DFT results

PBEsol ΔSCF on r2SCAN+rVV10 geometries predicts that a surface Zn atom (bonded to 3 O, and to Si of the adsorbate; 0.3 Å above the adsorbate-free surface's top heavy atom) beside the adsorbed product of the step SiCl3* → SiCl2* + Cl* (earlier: Si2Cl6 dissociates at its bond to SiCl3; SiCl3 = trichlorosilyl) on pristine (10-10)-oriented slab of wurtzite-phase ZnO (adsorbate coverage of 0.75 per nm²) (remark: its lab check passed, but had no case like this; its calibration, in a metal, may not carry over; the product may have lower forms) has a Zn 2p3/2 core ionization energy (relative to the vacuum level of the surface with no adsorbate, calibrated using one experimental peak) of 1026.54 eV.
r2SCAN ΔSCF on r2SCAN+rVV10 geometries predicts that a Zn atom (in CH3Zn; bonded to C, and to 3 Ru of the surface) of reacted ZnMe2 (split into CH3Zn (on Ru) and CH3 (on Ru)) on Ru(0001), with a quarter layer of O in hcp hollows (2×2) (coverage 0.99 per nm²) (remark: its lab check passed, but had no case like this; its calibration, in a metal, may not carry over; other products may be lower) has a binding energy of the Zn 2p3/2 photoemission line (zero at the Fermi level, calibrated using one measured line) of 1021.08 eV.
PBEsol ΔSCF on r2SCAN+rVV10 geometries gives a surface Zn atom (bonded to 3 S, and to O of the adsorbate; 2.2 Å below the adsorbate-free surface's top heavy atom) beside reacted O3 (split into HO2 (with H from the slab, on S) and HOS (with SH from the slab, on Zn)) on zinc-blende ZnS(110) at 1 ML H2S (one per top Zn), a third of it split into SH and H (adsorbate coverage of 0.82 per nm²) (remark: its lab check passed, but had no case like this; the surface is metastable, as it has a lower form; its calibration, in a metal, may not carry over; other products may be lower) a Zn 2p3/2 core ionization energy (relative to the vacuum level of the surface with no adsorbate, calibrated using one experimental peak) of 1026.82 eV.
r2SCAN ΔSCF on r2SCAN+rVV10 geometries predicts that a surface Zn atom (bonded to 4 O; 2.5 Å below the adsorbate-free surface's top heavy atom) beside the adsorbed product of the step O-AlEt2* + H2O → O-AlEt(OH)* + C2H6 (earlier: AlEt3 monomer binds at O-H and loses Et as C2H6) on amorphous InGaZnO4 surface at a coverage of 6.9 OH per nm² (adsorbate coverage of 0.86 per nm²) (remark: its lab check passed, but had no case like this; one small patch, and a learned potential made the glass; the surface is metastable, as it has a lower form; its calibration, in a metal, may not carry over; the product may have lower forms) has a Zn 2p3/2 core ionization energy (relative to the vacuum level of the surface with no adsorbate, calibrated using one experimental peak) of 1025.98 eV.